First-principles data

## ScRuCo2C (P4/mmm), -2% biaxial strain in the (001) plane
HSE06 results
remark: doubtful; without LO-TO splitting
highest zone-center phonon frequency: 660 cm⁻¹

## kesterite silver zinc tin sulfide, pressure: 2 GPa
r2SCAN results
calculated band gap: 1.00 eV

## cubic AlCu$_4$Hf (F$\bar{4}$3m)
MACE-MPA-0 (machine-learned potential) results
longitudinal speed of sound in a polycrystal: 4.642 km/s
transverse speed of sound in a polycrystal: 2.228 km/s
elastic Debye temperature: 312.1 K

## orthorhombic Cu$_4$TiAgPt$_4$ (Pmmm), under biaxial strain of -4.5% in the (100) plane, other dimensions fixed
CHGNet 0.3.0 (machine-learned potential) results
remark: without LO-TO splitting
highest zone-center phonon frequency: 245 cm⁻¹